First-principles data

Q: What does DFT (r2SCAN) give for the 180° domain wall on the (110) plane in tetragonal BaTiO3 (at -1% biaxial strain across the polar axis) (remark: the same calculation in r2SCAN+rVV10 missed its lab check)?
A: The wall width 2ξ of a tanh profile is 3.1 Å.

Q: What does hybrid DFT (HSE06) give for substitutional Hf on the Mo site in freestanding 2H-MoSe2 monolayer (remark: a lower bound, as the guest's own compounds aren't counted; not checked against measurements)?
A: The formation energy when neutral (Mo-rich, with Hf from hcp Hf) is -0.43 eV and the formation energy when neutral (Se-rich, with Hf from hcp Hf) is -2.74 eV.

Task: estimate the r²SCAN + a wind-force scattering model result for the vacancy-mediated Si self-diffusion jump in orthorhombic ZrSi2 (Cmcm, orthorhombic) (3.48 Å jump with fractional vector -0.5, 0.2, 0, from the 4c Si site whose nearest neighbor is Si at 2.39 Å to the 4c Si site whose nearest neighbor is Si at 2.60 Å) (remark: this method missed its lab check; the scattering model may not suit this case; the calculated sign isn't robust; its sign is often wrong in transition metals).
Answer: electron-wind coefficient K, the wind's effective charge times the resistivity (negative if pushed along the electron flow) (current along the jump) -12 μΩ cm, electron-wind coefficient K, the wind's effective charge times the resistivity (negative if pushed along the electron flow) (current along a) -140 μΩ cm and electron-wind coefficient K, the wind's effective charge times the resistivity (negative if pushed along the electron flow) (current along b) 38 μΩ cm

Task: estimate the r²SCAN+rVV10 result for a single W adatom on the Cu(111) surface whose outermost layer is one-quarter In (remark: functionals disagree on its spin; the added element's arrangement is assumed).
Answer: distance to the nearest Cu atom (at the easiest hop's saddle) 2.33 Å, height above the clean surface's outermost atom (at the easiest hop's saddle) 1.21 Å, Bader charge (at the easiest hop's saddle) 0.18 e and magnitude of its Hirshfeld spin moment (at the easiest hop's saddle) 3.22 μB

Task: estimate the rev-vdW-DF2 with HSE06 band edges result for a Pd-on-Si substitution in tetragonal GeSi3 (P-4m2, tetragonal) (an ordered alloy, on the 1c site with 4 Si neighbours at a mean 2.36 Å, with the pure elements as reservoirs) (remark: not checked against measurements).
Answer: formation energy with Fermi level in mid gap 0.92 eV and most stable charge with Fermi level in mid gap 0.00 e

Task: estimate the scalar-relativistic r²SCAN result for an isolated system of one neutral vanadium atom and one neutral cadmium atom (lowest electronic state found, the interaction energy over the bare nuclei's repulsion) (remark: not checked against measurements).
Answer: screening function (0.6 Å apart) 0.0386, screening function (0.7 Å apart) 0.0254, screening function (0.8 Å apart) 0.0172 and screening function (0.9 Å apart) 0.0121

Task: estimate the PBEsol ΔSCF on r²SCAN+rVV10 geometries result for a C atom (in a molecule with no bond to the surface; bonded to 2 H and 2 C) of intact adsorbed (3-aminopropyl)triethoxysilane on a-SiO2 (4.1 Si-CH3/nm²) (coverage 0.69 per nm²) (remark: not checked against measurements; one small patch, and a learned potential made the glass).
Answer: core-level C 1s binding-energy shift (relative to C bonded to 2 H and 2 C in gaseous APTES) -1.01 eV

Task: estimate the PW6B95-D3(BJ)//ωB97X-D3(BJ) result for the vapor-phase conversion of Ti(CH3)Cl3 and AlH3 into TiHCl3 and AlH2(CH3) by exchange of ligands (remark: not checked against measurements).
Answer: reaction enthalpy at 298 K 17.2 kJ/mol

Q: What does r²SCAN-D4//ωB97X-D3(BJ) give for the gas-phase reaction WF6 + SiCl(OSiH3)3 → WClF5 + SiF(OSiH3)3 (second reactant: a molecular model of a chloride; surface modeled: silica) (remark: not checked against measurements)?
A: The reaction enthalpy at 298 K is -13.7 kJ/mol.

Task: estimate the DFT (r2SCAN) result for SiGe (F-43m) with B on 6.25% of the Ge sites (1.5×10²¹ cm⁻³) (ordered alloy, periodic array of neutral dopants, at the undoped r2SCAN lattice, site symmetry -43m) (remark: not checked against measurements).
Answer: mean nearest-neighbor distance of B 2.099 Å, displacement of B from the lattice site 0.00 Å and mean nearest-neighbor distance of the replaced atom in the undoped host 2.402 Å

Task: estimate the RPBE//r²SCAN+rVV10 result for the reaction Mg(C5H5)2(g) + H* → MgC5H5* + C5H6(g) (exchange with a surface group; the molecule's C atom bonds to the surface group's H atom, and the rest of the molecule stays on the surface) at a surface N adatom on 2×2-reconstructed GaN(0001) surface with N adatoms and H coverage (1.05 nm² cell) (remark: not checked against measurements).
Answer: adsorption energy before reaction (negative if bound) 0.65 eV, reaction energy (from the separated reactants to the separated products) 0.81 eV, reaction energy (from the separated reactants to the adsorbed products, before desorption) 1.35 eV and desorption energy of the gaseous product -0.54 eV

Task: estimate the DFT-PBEsol result for Pd_5 on fully CH3-terminated Si(111) (one CH3 on each top Si atom) (lowest form found, unreacted with the surface) (remark: the same calculation in r2SCAN+rVV10 missed its lab check; may include a change of the surface itself; a much lower form may have been missed; rests on an intact structure that is metastable against reacting with the surface).
Answer: energy to split into adsorbed clusters of 3 and 2 atoms 2.06 eV

Q: What does DFT (r2SCAN) give for interstitial H in amorphous In-Zn oxide (In:Zn = 2:1) (168-atom sample no. 8) (remark: a learned potential made the glass; the activation energy is too high, to judge by measurements; corrected for the glass's own relaxation)?
A: The long-range migration barrier from the deepest site (charge +1) is 1.36 eV.

Q: What does DFT (r2SCAN) give for C in an interstitial position in tetragonal Al3Zr (I4/mmm, tetragonal) (D023 structure) (remark: not checked against measurements)?
A: The formation energy relative to that of C's most stable site (extreme Al-rich limit, where a native defect costs no energy) is 0.10 eV, the formation energy relative to that of C's most stable site (extreme Zr-rich limit, where a native defect costs no energy) is 0.00 eV and the formation energy relative to that of C's most stable site (chemical potentials midway between their two extremes) is 0.00 eV.

Q: What does HSE06 on r²SCAN geometries give for an O atom (bonded to 1 In and 2 Ga; 3.87 Å from the defect) at an O vacancy holding two H (charge +2; as one H on metal and a hydroxyl; the missing O was bonded to 1 In, 1 Ga and 2 Zn; nearest metals Ga at 1.7 Å, Zn at 2.1 Å, Zn at 2.3 Å, In at 2.8 Å and Ga at 3.5 Å) in amorphous In-Ga-Zn oxide (In:Ga:Zn = 1:3:2) (remark: such values missed their lab check; a learned potential made the glass)?
A: The quadrupole coupling C_Q of ¹⁷O is 4.61 MHz.

Q: What does ωB97M(2)//PBE0-D3(BJ) give for the gas-phase reaction Rh(iPr-amd)3 + NH3 → Rh(NH2)(iPr-amd)2 + HiPr-amd (iPr-amd: N,N'-diisopropylacetamidinato) (remark: not checked against measurements)?
A: The reaction enthalpy at 298 K is 144.5 kJ/mol.

Task: estimate the ωB97X-D3(BJ) result for the transition state of the gas-phase protolysis Ni(CH2CHCH2)Cp + HI → NiCpI + CH3CHCH2 (triplet path).
Answer: H-C distance (forming bond) 2.92 Å and H-C Mayer bond order (forming bond) 0.00

Q: What does rev-vdW-DF2 give for the reaction Al(Me-amd)* → Al* + Me-amd* on Al-terminated RuAl(100) (Me-amd: N,N'-dimethylacetamidinate) (remark: this method puts whole depositions too far uphill)?
A: The reaction energy (each species adsorbed separately) is -0.14 eV.

Q: What does ωB97X-D3(BJ) give for the gas-phase abstraction MoH2Cp2 + O → MoHCp2 + OH?
A: The Hirshfeld charge on the Mo in the first product is 0.36 e, the O-H distance (new bond in the second product) is 0.98 Å, the O-H Mayer bond order (new bond in the second product) is 0.99 and the Hirshfeld charge on the O in the second product is -0.17 e.

Q: What does PBEsol on r²SCAN geometries give for the intrinsic stacking fault on (111) in Pd (Fm-3m) (under 3% compressive strain along the plane's normal, counting the work against that constant stress) (remark: not checked against measurements)?
A: The fault energy is 205 mJ/m².

Task: estimate the DFT (r2SCAN) result for the L12 Al3Sc(111) / 8.1 B atoms per nm² / L12 Al3Sc(111) junction (listed from the bottom up, close-packed rows parallel, the two leads aligned) (remark: an idealized interface; a lower structure may exist).
Answer: net Bader charge per area of the B -15.5 e/nm²

Task: estimate the collision theory for hard spheres 5 Å across result for the gas-phase reaction WCl5 + Si(O)(OSiH3)2 → W(OSiCl(OSiH3)2)Cl4 (second reactant: a molecular model of a silanone, which is an Si=O; surface modeled: silica) (remark: not checked against measurements; no saddle was found, and the real rate may be far lower).
Answer: log10 of an upper bound on the rate constant in cm³ molecule⁻¹ s⁻¹ (100 °C, high-pressure limit) -9.7, log10 of an upper bound on the rate constant in cm³ molecule⁻¹ s⁻¹ (200 °C, high-pressure limit) -9.6, log10 of an upper bound on the rate constant in cm³ molecule⁻¹ s⁻¹ (300 °C, high-pressure limit) -9.6 and log10 of an upper bound on the rate constant in cm³ molecule⁻¹ s⁻¹ (400 °C, high-pressure limit) -9.5

Q: What does PBE0-D3(BJ) give for the gas-phase reaction In(OiPr)3 → In(OH)(OiPr)2 + propene (remark: not checked against measurements)?
A: The activation enthalpy at 298 K (one step) is 242.9 kJ/mol and the activation entropy at 298 K and 1 bar (one step) is 25 J/(mol K).

Task: estimate the DFT (LDA) result for tetragonal P42/nmc HfO2 with Lu and Ta substituting 12.5% and 12.5% of the cations, respectively (stress-free, one quasi-random Hf24Lu4Ta4O64 cell) (remark: not checked against measurements).
Answer: shortest edge of the pseudocubic cell 5.024 Å, middle edge of the pseudocubic cell 5.037 Å and longest edge of the pseudocubic cell 5.093 Å

Q: What does transition-state theory on rev-vdW-DF2//r²SCAN+rVV10 give for butanethiol adsorbed on AlN(0001), with NH2 on three in four of the top Al atoms and NH3 on the rest (1.00 nm² cell) (remark: not checked against measurements; the polar slab has an unscreened field)?
A: The log10 of the rate constant of molecular desorption in s⁻¹ (150 °C) is 12.6.

Q: What does r²SCAN+rVV10//rev-vdW-DF2 give for the dissociation of adsorbed HCOOH into adsorbed HCOO and H on Rh(111) with 1.9 preadsorbed Cp ligands per nm² (1.57 nm² cell) (remark: not checked against measurements; an adsorbed state may be short-lived; the slab's lower magnetic state isn't used)?
A: The reaction energy (each species adsorbed separately) is -0.97 eV.

Task: estimate the r²SCAN-D4//ωB97X-D3(BJ) result for the gas-phase dissociative electron attachment e⁻ + Zr(CH2SiMe3)Cl3 → Zr(CH2SiMe3)Cl2 + Cl⁻ (remark: not checked against measurements).
Answer: thermochemical threshold energy at 0 K 1.58 eV

Task: estimate the PBE0-D3(BJ) result for the gas-phase reaction InMe2(NHtBu) → InMe2(NH2) + Me2C=CH2 (remark: not checked against measurements).
Answer: reaction enthalpy at 298 K 67.5 kJ/mol and reaction entropy at 298 K and 1 bar 191 J/(mol K)

Q: What does r²SCAN-D4/SMD//B3LYP-D4 with no outer waters give for the aqueous equilibrium [ReO2F3(H2O)] + HF ⇌ [ReO2F3(HF)] + H2O (remark: not checked against measurements, and ωB97M-V/SMD's mean absolute error on binding constants is 8.1 log units)?
A: The log10 of the equilibrium constant at 25 °C is -7.7.

Q: What does HISS give for a Si vacancy with added 2 H near the interface of SiO2 on Si(001) (model 3) (3.4 Å into the Si from interface 1) (remark: one site in one model; a nearby site is lower; a lower state of another sort isn't counted; includes a wider rearrangement of the stack; not checked against measurements)?
A: The binding energy (positive if bound) relative to 2 free H atoms (charge 0 before and after) is 6.08 eV, the binding energy (positive if bound) relative to 2 free H atoms (Fermi level at the VBM of Si) is 6.34 eV and the binding energy (positive if bound) relative to 2 free H atoms (Fermi level at mid-gap of Si) is 6.08 eV.

Q: What does r²SCAN+rVV10 on rescaled rev-vdW-DF2 geometries give for inward diffusion of H at the Si-terminated IrSi(011) surface (axes b < a < c, 1.3 H atoms/nm², from its most stable site on the surface to that up to 2.15 Å deep) (remark: not checked against measurements)?
A: The overall barrier (without zero-point energy) is 1.48 eV.

Q: What does RPBE//rev-vdW-DF2 give for SiBr2I* decomposition to SiBr2* + I* on the Si termination of C49-TiSi2(021) in the a < c < b cell setting (remark: not checked against measurements; the surface itself rearranges; a bond is so stretched that an adsorbate may be little more than its pieces)?
A: The reaction energy (each species adsorbed separately) is -1.01 eV.